Calculated properties

Within HISS, hydrogen interstitial near the heterointerface of an amorphous ZrO2 film on amorphous Al2O3 (4.2 Å deep in the amorphous ZrO2 measured from interface #2, number of bonds: 1 to O for charge +1 e, 2 to Zr for charge -2 e) (remark: one site in one model; shallow levels aren't counted) is found to have a thermodynamically stable charge state with EF at the valence band maximum of amorphous ZrO2 of 1 e and a stable charge state with the Fermi level at the conduction band minimum of a-ZrO2 of -2 e.
V_O with added H near the a-ZrO2/a-SiO2 interface (z = 1.2 Å into amorphous ZrO2, with z = 0 at interface 1) was studied in TASK (remark: one site in one model; shallow levels aren't counted; the passivant doesn't stay bonded at the defect; includes a wider rearrangement of the stack; its depth differs with its charge), where its thermodynamically stable charge state with EF at the valence band maximum of amorphous ZrO2 equals 3 e and its stable charge state with the Fermi level at the conduction band minimum of a-ZrO2 equals 1 e.